When NiZnGa in Amm2, orthorhombic is calculated with GGA-PBEsol, the K_0 is 118 GPa.
When Ta6BSi2 in P-62m is calculated with MACE-MPA-0 (machine-learned potential), the K_0 is 204 GPa.
We ran AM05 on CsBeSb in P-6m2, hexagonal and found that its K_0 is 29 GPa.
We ran MACE-MPA-0 (machine-learned potential) on Na₂SiS₃ in Cmc2₁, orthorhombic and found that its K_0 is 30 GPa.
When KNaS₂O₅ in P2₁/m, monoclinic is calculated with GGA-PBEsol, the K_0 is 14 GPa.
We ran EAM (force field) on Ag3Pt5 in Amm2 and found that its K_0 is 217 GPa.
When Ba₃La in Pmm2, orthorhombic is calculated with GGA-PBEsol, the K_0 is 12 GPa.
When Al₃As₂Sb in Cmc2₁, orthorhombic is calculated with PET-OMAD-S (machine-learned potential), the K_0 is 61 GPa.
We ran r2SCAN meta-GGA on CuAl in Pmma and found that its K_0 is 131 GPa.
We ran PET-MAD-S 1.6 (machine-learned potential) on HfVWSi₆ in Fmm2, orthorhombic and found that its K_0 is 158 GPa.
We ran SevenNet-0 (machine-learned potential) on Ag5Pb in R32 and found that its K_0 is 70 GPa.
When AlInGaAsP₂ in C222₁, orthorhombic is calculated with PET-OMAD-S (machine-learned potential), the K_0 is 70 GPa.
When In6Al2O in Fm-3m is calculated with HSE06 hybrid DFT, the K_0 is 44 GPa.
We ran GGA-PBEsol on Ag₄Pt₂InAl in P-6m2, hexagonal and found that its K_0 is 129 GPa.
When ordered Ga₀.₃₇₅Al₀.₆₂₅ in Cmmm, orthorhombic is calculated with GGA-PBEsol, the K_0 is 70 GPa.
When Na₂ThBr₃Cl₃ in P31m, trigonal is calculated with HSE06+D3(BJ), the K_0 is 15 GPa.